{"formula": "Re2TaC2", "sg": "R-3m, #166", "xc": "r2SCAN", "crystallographic density Dx [g/cm³]": 16.73, "E_hull (compound itself excluded from the hull) [meV atom⁻¹]": 185, "cohesive energy Ec [eV per atom]": 7.81, "DOS at the Fermi level [per eV per atom]": 0.33}